Simulation summary

Task: estimate the rev-vdW-DF2 result for an adatom of S on free-standing monolayer InSe.
Answer: stable charge state at midgap Fermi level 0.00 e

Task: estimate the dielectric-dependent range-separated hybrid r2SCAN result for an intralayer Si interstitial in free-standing monolayer WSi₂N₄.
Answer: stable charge state at midgap Fermi level 0.00 e, q_max (stable charge states) 1 e and most negative thermodynamically stable charge -1 e

Q: What does hybrid DFT (HSE06) give for Y_W–H_ad complex in free-standing monolayer 2H-WS₂ (remark: a charge is only barely stable)?
A: The stable charge state at midgap Fermi level is -1 e, the q_max (stable charge states) is 1 e and the most negative thermodynamically stable charge is -2 e.

Q: What does dielectric-dependent range-separated hybrid r2SCAN give for In_S in free-standing monolayer 1T-HfS₂ (remark: a further charge may be stable)?
A: The stable charge state at midgap Fermi level is 2 e, the q_max (stable charge states) is 2 e and the most negative thermodynamically stable charge is 0.00 e.

Q: What does dielectric-dependent range-separated hybrid r2SCAN give for an adatom of Ni on free-standing monolayer SnS (puckered) (remark: a charge is only barely stable)?
A: The stable charge state at midgap Fermi level is 0.00 e, the q_max (stable charge states) is 2 e and the most negative thermodynamically stable charge is -2 e.

Q: What does hybrid DFT (HSE06) give for Cr_Mo–H_ad complex in free-standing monolayer 2H-MoTe₂ (remark: a charge is only barely stable)?
A: The stable charge state at midgap Fermi level is 0.00 e, the q_max (stable charge states) is 1 e and the most negative thermodynamically stable charge is -2 e.

Q: What does hybrid DFT (HSE06) give for isolated iron adatom on an unsupported 2H-MoSe₂ monolayer?
A: The stable charge state at midgap Fermi level is 1 e, the q_max (stable charge states) is 1 e and the most negative thermodynamically stable charge is 0.00 e.

Q: What does dielectric-dependent range-separated hybrid r2SCAN give for Mn_Pt in free-standing monolayer 1T-PtSe₂ (remark: a charge is only barely stable)?
A: The stable charge state at midgap Fermi level is 0.00 e, the q_max (stable charge states) is 1 e and the most negative thermodynamically stable charge is -1 e.

Q: What does hybrid DFT (HSE06) give for Na on Nb's site in ferroelectric LiNbO3 (R3c) (with the pure elements as reservoirs) (remark: a hybrid suits this metal reservoir poorly; not checked against measurements)?
A: The most stable charge state with the Fermi level at midgap is -4 e, the formation energy in the +3 charge state with the Fermi level at the valence band maximum is 5.94 eV, the formation energy in the +2 charge state with the Fermi level at the valence band maximum is 7.51 eV, the formation energy in the +1 charge state with the Fermi level at the valence band maximum is 9.14 eV, the formation energy in the 0 charge state with the Fermi level at the valence band maximum is 10.92 eV and the formation energy in the -4 charge state with the Fermi level at the valence band maximum is 18.94 eV.

Q: What does rev-vdW-DF2 with HSE06 band edges give for Ag on Ti's site in Pb2ZrTiO6 (R3m) (with the pure elements as reservoirs) (remark: not checked against measurements)?
A: The most stable charge state with the Fermi level at midgap is -3 e.

Q: What does hybrid DFT (HSE06) give for a freestanding 2H-phase WSe₂ monolayer with one Se atom replaced by Cl under 2% in-plane biaxial compression?
A: The stable charge state at midgap Fermi level is 1 e, the q_max (stable charge states) is 1 e and the most negative thermodynamically stable charge is -1 e.

Task: estimate the r2SCAN+rVV10 result for h-BN (monolayer, free-standing), defect: Mn_B.
Answer: stable charge state at midgap Fermi level 0.00 e

Q: What does rev-vdW-DF2 give for the cross-layer V_S–Se_S complex in freestanding single-layer 2H-MoS₂?
A: The stable charge state at midgap Fermi level is 0.00 e.

Q: What does hybrid DFT (HSE06) give for the Al adatom on free-standing monolayer GeSe (puckered)?
A: The stable charge state at midgap Fermi level is 1 e, the q_max (stable charge states) is 1 e and the most negative thermodynamically stable charge is -1 e.